We ran PBEsol+DMFT on Fe3Ge (space group Pm-3m) and found that its largest long-lived d-shell local moment in the paramagnetic state is 1.765 Bohr magnetons and its maximum short-time (τ = 0) d-shell moment is 2.314 Bohr magnetons.

When the (101) face of Ti4CoBi2 (space group #140) (4.4 Å thick layer) is calculated with PBEsol+DMFT, the largest long-lived d-shell local moment in the paramagnetic state is 0.460 Bohr magnetons and the maximum short-time (τ = 0) d-shell moment is 1.709 Bohr magnetons.

We ran PBEsol+DMFT on Zr3RuZn2 (space group #123) and found that its largest long-lived d-shell local moment in the paramagnetic state is 0.066 Bohr magnetons, its maximum short-time (τ = 0) d-shell moment is 1.483 Bohr magnetons and its ratio of the quasiparticle effective mass to the band mass is 1.058.

We ran PBEsol+DMFT on FeCo2Ga (space group P4/mmm) and found that its largest long-lived d-shell local moment in the paramagnetic state is 2.501 Bohr magnetons and its maximum short-time (τ = 0) d-shell moment is 2.723 Bohr magnetons.

When Rb2NbF6 (space group P-3m1) is calculated with PBEsol+DMFT, the largest long-lived d-shell local moment in the paramagnetic state is 0.927 Bohr magnetons and the maximum short-time (τ = 0) d-shell moment is 1.335 Bohr magnetons.

When L12 MnPt3 (space group Pm-3m) is calculated with PBEsol+DMFT, the largest long-lived d-shell local moment in the paramagnetic state is 3.961 Bohr magnetons and the maximum short-time (τ = 0) d-shell moment is 4.067 Bohr magnetons.

When a film with its surfaces parallel to the (100) planes of HfMn2P2 (≈8-Å-thick layer with the outermost Mn substituted by Fe, indices in the ordered crystal's lattice basis) is calculated with PBEsol+DMFT, the largest long-lived d-shell local moment in the paramagnetic state is 0.497 Bohr magnetons, the maximum short-time (τ = 0) d-shell moment is 1.839 Bohr magnetons and the ratio of the quasiparticle effective mass to the band mass is 1.516.

We ran PBEsol+DMFT on Cr4FeIr4 (space group Imm2) and found that its largest long-lived d-shell local moment in the paramagnetic state is 0.730 Bohr magnetons, its maximum short-time (τ = 0) d-shell moment is 2.154 Bohr magnetons and its ratio of the quasiparticle effective mass to the band mass is 1.517.

We ran PBEsol+DMFT on the (110) face of LiNbIrAl (space group #216) (4.3 Å thick layer) and found that its largest long-lived d-shell local moment in the paramagnetic state is 0.350 Bohr magnetons, its maximum short-time (τ = 0) d-shell moment is 1.800 Bohr magnetons and its ratio of the quasiparticle effective mass to the band mass is 1.168.

We ran PBEsol+DMFT on epsilon-titanium monoxide and found that its largest long-lived d-shell local moment in the paramagnetic state is 0.000 Bohr magnetons and its maximum short-time (τ = 0) d-shell moment is 1.477 Bohr magnetons.

When a neutral Nb vacancy defect in Hf2ZrNbN4 (space group #123) (32-atom supercell) is calculated with PBEsol+DMFT, the largest long-lived d-shell local moment in the paramagnetic state is 0.174 Bohr magnetons and the maximum short-time (τ = 0) d-shell moment is 1.616 Bohr magnetons.

When TaTi2Fe3As3 (space group Amm2) is calculated with PBEsol+DMFT, the largest long-lived d-shell local moment in the paramagnetic state is 0.523 Bohr magnetons, the maximum short-time (τ = 0) d-shell moment is 1.798 Bohr magnetons and the ratio of the quasiparticle effective mass to the band mass is 1.526.

When MgNi2In4 (space group R-3m) is calculated with PBEsol+DMFT, the largest long-lived d-shell local moment in the paramagnetic state is 0.047 Bohr magnetons, the maximum short-time (τ = 0) d-shell moment is 0.932 Bohr magnetons and the ratio of the quasiparticle effective mass to the band mass is 1.116.

We ran PBEsol+DMFT on substitutional Sn on the Al site in Ni5Al (space group #189) (sublattice concentration 1/6) and found that its largest long-lived d-shell local moment in the paramagnetic state is 0.196 Bohr magnetons and its maximum short-time (τ = 0) d-shell moment is 1.021 Bohr magnetons.

We ran PBEsol+DMFT on a neutral Se vacancy (site 2 of 3) in Hf2VS3Se3 (space group P1) (36-atom cell) and found that its largest long-lived d-shell local moment in the paramagnetic state is 1.878 Bohr magnetons and its maximum short-time (τ = 0) d-shell moment is 2.387 Bohr magnetons.

We ran PBEsol+DMFT on substitutional Ga on the Ni site in NiTl2OsO6 (space group #225) (sublattice concentration 1/4) (remark: not the ground state) and found that its largest long-lived d-shell local moment in the paramagnetic state is 1.864 Bohr magnetons and its maximum short-time (τ = 0) d-shell moment is 1.912 Bohr magnetons.

When substitutional Cl on the O site (site 2 of 8) in MgNb3O8 (space group #8) (12.5% Cl substitution) is calculated with PBEsol+DMFT, the largest long-lived d-shell local moment in the paramagnetic state is 0.347 Bohr magnetons and the maximum short-time (τ = 0) d-shell moment is 1.472 Bohr magnetons.

When Ti2Co5Ag3 (space group #156) is calculated with PBEsol+DMFT, the largest long-lived d-shell local moment in the paramagnetic state is 1.494 Bohr magnetons and the maximum short-time (τ = 0) d-shell moment is 1.828 Bohr magnetons.

We ran PBEsol+DMFT on the (001) face of CoNi5 (space group #10) (6.0 Å thick layer) and found that its largest long-lived d-shell local moment in the paramagnetic state is 1.251 Bohr magnetons, its maximum short-time (τ = 0) d-shell moment is 1.738 Bohr magnetons and its ratio of the quasiparticle effective mass to the band mass is 3.040.

When the (100) face of TaCo3 (space group #139) (3.6 Å thick layer) is calculated with PBEsol+DMFT, the largest long-lived d-shell local moment in the paramagnetic state is 0.807 Bohr magnetons, the maximum short-time (τ = 0) d-shell moment is 1.576 Bohr magnetons and the ratio of the quasiparticle effective mass to the band mass is 2.170.

When a neutral Sn vacancy defect in V6AlSn (space group #200) (32-atom supercell) is calculated with PBEsol+DMFT, the largest long-lived d-shell local moment in the paramagnetic state is 0.512 Bohr magnetons and the maximum short-time (τ = 0) d-shell moment is 1.980 Bohr magnetons.

When substitutional Zn on the Co site in CoAg (space group #166) (sublattice concentration 1/16) is calculated with PBEsol+DMFT, the largest long-lived d-shell local moment in the paramagnetic state is 1.475 Bohr magnetons and the maximum short-time (τ = 0) d-shell moment is 1.803 Bohr magnetons.

We ran PBEsol+DMFT on the (010) face of MnRh6Al5 (space group #65) (6.3 Å thick layer) and found that its largest long-lived d-shell local moment in the paramagnetic state is 3.862 Bohr magnetons and its maximum short-time (τ = 0) d-shell moment is 3.987 Bohr magnetons.

When copper selenate (space group #2) is calculated with PBEsol+DMFT, the largest long-lived d-shell local moment in the paramagnetic state is 0.864 Bohr magnetons and the maximum short-time (τ = 0) d-shell moment is 0.945 Bohr magnetons.